compound; functional; remark; result
NbO on top of Si(100); r2SCAN with HSE06 band edges; this method failed its lab check; "electron Schottky barrier 0.27 eV; hole Schottky barrier 0.84 eV"
cubic Ge(111) covered by hexagonal NiAs(10-10); r2SCAN+rVV10 with HSE06 band edges; this method failed a lab check: a barrier's change between two metals on one substrate; "electron Schottky barrier 0.64 eV; hole Schottky barrier 0.03 eV"
TiIr3 on top of GaP(100); r2SCAN with HSE06 band edges; this method failed its lab check; "electron Schottky barrier 1.03 eV; hole Schottky barrier 1.20 eV"
YRh5 on top of N-terminated diamond(100); r2SCAN with HSE06 band edges; this method failed its lab check; "electron Schottky barrier 3.31 eV; hole Schottky barrier 1.99 eV"
BaO-terminated cubic perovskite-structured BaTiO3(001) covered by Co(0001); r2SCAN+rVV10 with HSE06 band edges; the interface didn't stay intact; electron Schottky barrier 1.44 eV
Er3Si5 on top of AlSb(110); r2SCAN with HSE06 band edges; "this method failed a lab check: a barrier's change between two contacts on one III–V crystal; this method failed a lab check: a barrier's change between two nitrides or other such compounds on Si or Ge; 4f levels left out"; "electron Schottky barrier 0.88 eV; hole Schottky barrier 0.69 eV"
Hf2Cu on β-Ga2O3(001); r2SCAN with HSE06 band edges; this method failed its lab check; "electron Schottky barrier 0.02 eV; hole Schottky barrier 4.16 eV"
hexagonal GaS(0001) covered by rhombohedral Bi(0001); r2SCAN+rVV10 with HSE06 band edges; this method failed a lab check: a barrier's change between two metals on one substrate; "electron Schottky barrier 0.44 eV; hole Schottky barrier 1.84 eV"
cubic La2O3(110) covered by cubic LaSn3(110); r2SCAN+rVV10 with HSE06 band edges; this method failed a lab check: a barrier's change between two metals on one substrate; "electron Schottky barrier 1.32 eV; hole Schottky barrier 3.59 eV"
YZn on c-BN(110); r2SCAN with HSE06 band edges; this method failed its lab check; "electron Schottky barrier 2.86 eV; hole Schottky barrier 2.92 eV"
Ruddlesden-Popper Ca3Ti2O7(100) covered by β′-NbRu(111); r2SCAN+rVV10 with HSE06 band edges; this method failed a lab check: a barrier's change between two metals on one substrate; "electron Schottky barrier 0.21 eV; hole Schottky barrier 3.82 eV"
Pt(001) on ZnAl2O4(001) (spinel structure); r2SCAN+rVV10 with HSE06 band edges; -; electron Schottky barrier 2.71 eV
VRh on top of c-BN(001); r2SCAN with HSE06 band edges; this method failed its lab check; "electron Schottky barrier 3.41 eV; hole Schottky barrier 2.37 eV"
K on top of GaSb(100); r2SCAN with HSE06 band edges; "this method failed a lab check: a barrier's change between two contacts on one III–V crystal; this method failed a lab check: a barrier's change between two nitrides or other such compounds on Si or Ge"; "electron Schottky barrier 0.00 eV; hole Schottky barrier 0.54 eV"
C49-TiSi2 on top of CdZnTe2(001); r2SCAN with HSE06 band edges; "this method failed a lab check: a barrier's change between two contacts on one III–V crystal; this method failed a lab check: a barrier's change between two nitrides or other such compounds on Si or Ge"; "electron Schottky barrier 0.80 eV; hole Schottky barrier 0.68 eV"
NbPt2 on β-Ga2O3(100); r2SCAN with HSE06 band edges; this method failed its lab check; "electron Schottky barrier 0.60 eV; hole Schottky barrier 3.58 eV"